Simulation summary

[DFT-HSE06] Cu3CdPd [C2/c]: computed band gap = 0.0 eV